gaseous TaBr, name: tantalum monobromide by ωB97M-V//ωB97X-D3(BJ) (remark: a ground state's spin is unsure) -> electronic energy of the S = 2 state relative to the S = 1 state 0.23 eV